{"compound": "Ti2NbCu2Zn2", "space_group": "C2/m", "method": "r²SCAN", "EFG tensor eigenvalue Vzz for Zn [×10²¹ V/m²]": -3.93, "asymmetry parameter of the electric field gradient at Zn": 0.36, "magnitude of the Zn quadrupole coupling constant [MHz]": 11.6, "highest NQR transition frequency for Zn [MHz]": 3.39}
{"compound": "Al2RaSe4", "space_group": "I422", "method": "r2SCAN+rVV10", "EFG tensor eigenvalue Vzz for Ra [×10²¹ V/m²]": 13.4, "asymmetry parameter of the electric field gradient at Ra": 0.00, "EFG tensor eigenvalue Vzz for Al [×10²¹ V/m²]": -0.59, "asymmetry parameter of the electric field gradient at Al": 0.50, "magnitude of the Al quadrupole coupling constant [MHz]": 2.09, "highest NQR transition frequency for Al [MHz]": 0.599}
{"compound": "SrGaMoO5", "space_group": "C2/c", "method": "r2SCAN+U", "EFG tensor eigenvalue Vzz for Sr [×10²¹ V/m²]": 10.3, "asymmetry parameter of the electric field gradient at Sr": 0.03, "magnitude of the Sr quadrupole coupling constant [MHz]": 75.8, "highest NQR transition frequency for Sr [MHz]": 12.6, "EFG tensor eigenvalue Vzz for Ga [×10²¹ V/m²]": 4.09, "asymmetry parameter of the electric field gradient at Ga": 0.50}
{"compound": "Au2Gd2Sn", "space_group": "P4/mbm", "method": "r²SCAN", "EFG tensor eigenvalue Vzz for Gd [×10²¹ V/m²]": -9.49, "asymmetry parameter of the electric field gradient at Gd": 0.99, "magnitude of the Gd quadrupole coupling constant [MHz]": 292, "highest NQR transition frequency for Gd [MHz]": 168, "EFG tensor eigenvalue Vzz for Sn [×10²¹ V/m²]": 2.69, "asymmetry parameter of the electric field gradient at Sn": 0.00}
{"compound": "AsLaSSr", "space_group": "R3m", "method": "r2SCAN+rVV10", "EFG tensor eigenvalue Vzz for S [×10²¹ V/m²]": -1.10, "asymmetry parameter of the electric field gradient at S": 0.00, "magnitude of the S quadrupole coupling constant [MHz]": 1.85, "highest NQR transition frequency for S [MHz]": 0.925}
{"compound": "BiF6Ga", "space_group": "R-3", "method": "r²SCAN", "EFG tensor eigenvalue Vzz for Bi [×10²¹ V/m²]": -3.23, "asymmetry parameter of the electric field gradient at Bi": 0.00, "magnitude of the Bi quadrupole coupling constant [MHz]": 32.9, "highest NQR transition frequency for Bi [MHz]": 5.49, "EFG tensor eigenvalue Vzz for Ga [×10²¹ V/m²]": -0.56, "asymmetry parameter of the electric field gradient at Ga": 0.00}
{"compound": "TiPdPt4", "space_group": "Cmmm", "method": "r²SCAN", "EFG tensor eigenvalue Vzz for Ti [×10²¹ V/m²]": -1.60, "asymmetry parameter of the electric field gradient at Ti": 0.56, "magnitude of the Ti quadrupole coupling constant [MHz]": 9.56, "highest NQR transition frequency for Ti [MHz]": 1.98, "EFG tensor eigenvalue Vzz for Pd [×10²¹ V/m²]": -7.39, "asymmetry parameter of the electric field gradient at Pd": 0.29}
{"compound": "MgZr12Al3", "space_group": "P4/mmm", "method": "r²SCAN", "EFG tensor eigenvalue Vzz for Mg [×10²¹ V/m²]": 0.15, "asymmetry parameter of the electric field gradient at Mg": 0.00, "magnitude of the Mg quadrupole coupling constant [MHz]": 0.698, "highest NQR transition frequency for Mg [MHz]": 0.210}
{"compound": "BaFe2O5Sm", "space_group": "P4/mmm", "method": "r2SCAN+U", "EFG tensor eigenvalue Vzz for Ba [×10²¹ V/m²]": 8.46, "asymmetry parameter of the electric field gradient at Ba": 0.00, "magnitude of the Ba quadrupole coupling constant [MHz]": 48.3, "highest NQR transition frequency for Ba [MHz]": 24.1, "EFG tensor eigenvalue Vzz for Fe [×10²¹ V/m²]": -1.06, "asymmetry parameter of the electric field gradient at Fe": 0.00}
{"compound": "LiO7P2Sb", "space_group": "P2_1", "method": "r²SCAN", "EFG tensor eigenvalue Vzz for Li [×10²¹ V/m²]": 0.171, "asymmetry parameter of the electric field gradient at Li": 0.52, "magnitude of the Li quadrupole coupling constant [MHz]": 0.165, "highest NQR transition frequency for Li [MHz]": 0.086, "EFG tensor eigenvalue Vzz for Sb [×10²¹ V/m²]": -27.1, "asymmetry parameter of the electric field gradient at Sb": 0.18}
{"compound": "VFeRu", "space_group": "P-3m1", "method": "r²SCAN", "EFG tensor eigenvalue Vzz for V [×10²¹ V/m²]": 0.53, "asymmetry parameter of the electric field gradient at V": 0.00, "magnitude of the V quadrupole coupling constant [MHz]": 0.661, "highest NQR transition frequency for V [MHz]": 0.142, "EFG tensor eigenvalue Vzz for Ru [×10²¹ V/m²]": 2.50, "asymmetry parameter of the electric field gradient at Ru": 0.00}
{"compound": "GeMn2Pt5", "space_group": "Pbam", "method": "r²SCAN", "EFG tensor eigenvalue Vzz for Mn [×10²¹ V/m²]": 1.59, "asymmetry parameter of the electric field gradient at Mn": 0.73, "magnitude of the Mn quadrupole coupling constant [MHz]": 12.6, "highest NQR transition frequency for Mn [MHz]": 3.50, "EFG tensor eigenvalue Vzz for Ge [×10²¹ V/m²]": 6.84, "asymmetry parameter of the electric field gradient at Ge": 0.13}